Computed values

La2AgAuO6 (Pm, #6) | DFT-LDA | enthalpy of mixing ΔH_mix from the Ama2 end members LaAuO3 and LaAgO3: -2.648 meV/atom